LiNiAsO4 (P4122); r2SCAN+U; shear modulus: 80 GPa; E: 201 GPa
Mg2Zr3N5 (C2/m); r2SCAN+rVV10; shear modulus: 155 GPa; E: 375 GPa